NbCuK₂Se₄(100) surface in No. 70, 4.3 Å film / HSE (remark: doubtful: a missing or small moment may come from starting with too little spin, or none) / workfunction 3.57 eV
CsAsH₂ in No. 8 / HSE / ΔE_f -0.27 eV/atom
Ru₈GeSi₇ in No. 123, antimony substitutional on silicon (site 5 of 5), 14.3% Sb / r²SCAN / DOS within ~0.4 eV of E_F 0.253 states/eV per atom
CoUGe(010) surface in No. 62, 8.7 Å film / BEEF-vdW / DOS within ~0.2 eV of E_F 1.487 states/eV per atom / spin polarization around the Fermi energy 53.33 % / highest spin moment of any atom 1.750 μB
InAg₃P₂O₈ in No. 12 / GGA-PBEsol / atomic volume 12.7 Å³/atom
Ni₃Fe₇, film, in (100) orientation,, about 13 Å thick ({110} on the underlying cubic axes), with Mn for the outermost Fe / BLYP / DOS within ~0.2 eV of E_F 1.015 states/eV per atom / spin polarization around the Fermi energy -40.11 % / highest spin moment of any atom 3.881 μB
Zn₆NiFe₃V₂ in No. 107 / GGA-PBEsol (remark: doubtful) / ΔE_f -0.01 eV/atom
UCdO4 in Cmmm, neutral U-on-Cd antisite, 24-atom cell, from the pure elements / r²SCAN / formation energy -6.85 eV
GaRbCs₂F₆ in No. 225, oxygen substitutional on fluorine, 1 in 18 / SevenNet-l3i5+D3(BJ) (machine-learned potential) / energy of substitution 4.00 eV
Cu₃NiZr₂Si₄ in No. 115, silver substitutional on copper (site 1 of 3), 1 in 12 / HSE12s / DOS within ~0.4 eV of E_F 0.202 states/eV per atom
CuUBa₂O₆ in No. 87, fluorine substitutional on oxygen (4-fold site), 1 in 18 / HSE (remark: doubtful) / theoretical largest energy gap near the Fermi level 0.677 eV
Al₂FeSc in No. 123, neutral aluminum vacancy defect, 32-atom cell / GGA-PBEsol / DOS within ~0.4 eV of E_F 0.986 states/eV per atom / spin polarization around the Fermi energy -5.19 % / total spin moment m_s of the cell 5.286 μB / highest spin moment of any atom 0.906 μB
Ta₄Co₂PdSe₁₂ in No. 12, free-standing 2D crystal, 1 layer / r2SCAN+D3(BJ) (remark: doubtful) / workfunction 5.38 eV
Ti2Pt2In in P4/mbm / PET-MAD-S 1.6 (machine-learned potential) / G_H 51.39 GPa / Hill-averaged Young's modulus 138.0 GPa / C11 216.1 GPa / C12 127.0 GPa / C13 123.3 GPa / C33 159.7 GPa
Al₃Ni₂CoZr₃ in No. 189 / r2SCAN+rVV10 / atomic volume 15.7 Å³/atom
BiSn₃In₄Au₄ in No. 6 / HSEsol / theoretical E_gap 0.00 eV
Cd₂Zn₂RhY in No. 44 / r²SCAN (remark: doubtful: the cell is unstable against strain in DFT) / G_H 35.16 GPa / Hill-averaged Young's modulus 94.52 GPa / ν_VRH 0.344 / polycrystalline longitudinal sound velocity 4.179 km/s / transverse wave speed c_T in a polycrystalline solid 2.037 km/s / elastic Debye temperature θ_D 260.6 K
IrCo7Ni2 in C2/m, (100) surface, 12.5 Å film / GGA-PBEsol / DOS within ~0.2 eV of E_F 1.294 states/eV per atom / spin polarization around the Fermi energy -57.64 % / highest spin moment of any atom 1.904 μB
CrVO4-type indium vanadate, aluminum substitutional on vanadium, 1 in 6 / r²SCAN / total spin moment m_s of the cell 2 μB / highest spin moment of any atom 0.746 μB
FeMnCaGe₂ in No. 119 / r2SCAN+SOC / DOS within ~0.2 eV of E_F 0.430 states/eV per atom / highest spin moment of any atom 2.850 μB / highest atom-resolved orbital moment m_L in absolute value 0.049 μB
WSSe in No. 6, free-standing 2D crystal, 4 layers / HSE06+D3(BJ) (remark: doubtful) / electron affinity 3.83 eV
InCuSiTe₄ in No. 82, cadmium substitutional on indium, 1 in 5 / SCAN+rVV10 (remark: doubtful: it includes the strain energy of another functional's geometry) / energy of substitution 0.44 eV
MAX-phase GaV₂C, gold substitutional on vanadium, 1 in 16 / r²SCAN / length of lattice vector a 2.927 Å / unit-cell parameter c 12.95 Å / average distance from the dopant site to its 3 nearest neighbors 2.427 Å / lattice volume change on a per-atom basis 2.029 %
Al₅RhY in No. 123 / r2SCAN+SOC / DOS within ~0.4 eV of E_F 0.259 states/eV per atom
MgSO₄ (magnesium sulfate) in No. 141, (110) slab, 7.0 Å film / r2SCAN+rVV10 / electron affinity 2.38 eV
RhCuSrSb₂(100) surface in No. 129, 9.1 Å film / PBEsol+DMFT / maximum long-time d-shell magnetic moment in the paramagnetic phase 0.066 μB / largest equal-time local magnetic moment of any d shell 1.150 μB / ratio of the quasiparticle effective mass to the band mass 1.056
TaZrSi(100) surface in No. 129, 9.5 Å film / vdW-DF3-opt2 / DOS within ~0.2 eV of E_F 0.874 states/eV per atom
Fe16InGa in C2/m / r²SCAN / DOS within ~0.4 eV of E_F 0.672 states/eV per atom / spin polarization around the Fermi energy -51.72 % / highest spin moment of any atom 2.865 μB
MnNiSe2 in P-3m1 / r²SCAN / length of lattice vector a 3.780 Å / unit-cell parameter c 6.027 Å / D_calc 6.046 g cm⁻³ / mean nearest-neighbour distance 2.619 Å / minimum nearest-neighbour distance 2.584 Å
Al₂ZnPt₃Zr₃, film, in (010) orientation,, about 12 Å thick ({10-10} on the underlying hexagonal axes), with Pd for the outermost Pt / HISS+SOC / DOS within ~0.2 eV of E_F 0.458 states/eV per atom
CoNiCu3Al5 in P4mm, neutral Al-on-Co antisite, 40-atom cell, from the pure elements / SevenNet-0 (machine-learned potential) (remark: doubtful: it relaxed to a cell whose proportions differ from the given one's by over 8%) / formation energy 1.70 eV
VB₃ in No. 166 / GGA-PBEsol / DOS within ~0.4 eV of E_F 0.211 states/eV per atom